Simulation summary

Within MACE-MPA-0 (machine-learned potential), tetragonal CdPtW (P4/nmm) is found to have a formation energy from the elements of -0.15 eV atom⁻¹.